A F_{O} center (next to 6 Ba) in NiBa3O5 [I4/mcm] (1 in 20) was studied in hybrid DFT (HSE06) (remark: doubtful: it includes the strain energy of another functional's geometry), where its substitution energy E_sub equals -4.0 eV.
Within r2SCAN+D3(BJ)-ATM, an Y_{In} center in thortveitite-type indium pyrosilicate (1 in 8) is found to have a substitution energy E_sub of -5.4 eV.
A Ta_{Ti} center (site 1 of 3) in Ti5C3Si2 MAX phase (1 in 20) was studied in PET-OMAD-S (machine-learned potential), where its substitution energy E_sub equals 0.1 eV.
A Fe_{Pd} center in L12 SnPd3 (1 in 24) was studied in vdW-DF2 (remark: doubtful), where its substitution energy E_sub equals 1.1 eV.